{"compound": "Ba2CuAgAs2", "space_group": "P-6m2", "method": "r2SCAN+rVV10", "nearest neighbours (Ag–As) [Å]": 2.59, "nearest neighbours (Cu–As) [Å]": 2.59, "nearest neighbours (Ba–Cu) [Å]": 3.42}
{"compound": "Sr2Ag3GaGe4", "space_group": "P-4m2", "method": "DFT (r2SCAN)", "volume [Å³/atom]": 22}